First-principles data

Task: estimate the PBEsol result for anatase (TiO₂) (+2% uniaxial strain along [110], other dimensions held).
Answer: E_strained − E_unstrained 4.108 meV per atom and stress along the uniaxial loading direction (positive for tension) 6.065 GPa

Task: estimate the PBE result for TaRuIrCo (space group Pmmm) (+1.2% uniaxial strain along [010]).
Answer: lattice parameter a 3.779 Å, lattice constant b 3.867 Å, c lattice constant 3.862 Å, ρ_calc 15.69 g/cm3, average nearest-neighbour interatomic distance 2.702 Å and shortest Co–neighbor distance in the first coordination shell 2.702 Å

Task: estimate the PET-OMat-S+D3(BJ) (machine-learned potential) result for CdZnO₂ (space group Cm) (-2% biaxial strain in the (001) plane).
Answer: E_strained − E_unstrained 4.129 meV per atom and mean in-plane stress σ_∥ (positive = tensile) -2.362 GPa

Q: What does PBEsol give for VGeSi (space group F222)?
A: The ρ_calc is 6.288 g/cm3, the average nearest-neighbour interatomic distance is 2.503 Å, the lattice parameter a is 4.632 Å, the lattice constant b is 8.151 Å, the c lattice constant is 8.486 Å and the ⟨d⟩ from the V site to its 10 NNs is 2.625 Å.

Q: What does PBE give for Co2PBr (space group R3m)?
A: The cell volume per atom is 18 Å³ per atom.

Task: estimate the PBE result for Cu₂InGaO₄ (space group P3̄m1) (+1.2% biaxial strain in the (0001) plane).
Answer: lattice parameter a 3.230 Å, c lattice constant 11.60 Å, ρ_calc 5.953 g/cm3, average nearest-neighbour interatomic distance 1.929 Å, shortest O–neighbor distance in the first coordination shell 1.859 Å and largest O–ligand distance in the first coordination shell 2.092 Å

Task: estimate the RPBE result for Zr2VCo3Si3 (space group Amm2) (on the lattice of Zr2VRu3Si3).
Answer: total magnetic moment per atom 0.2 μ_B/atom

Q: What does PBE+D3(BJ) give for ZrPtS₄ (space group P2/m)?
A: The shortest Pt–neighbor distance in the first coordination shell is 2.420 Å and the largest Pt–ligand distance in the first coordination shell is 2.444 Å.